Simulation summary

Calculations on PbCdSn2SeS3 (Cm) with CAM-B3LYP yield a calculated band gap of 3.1 eV.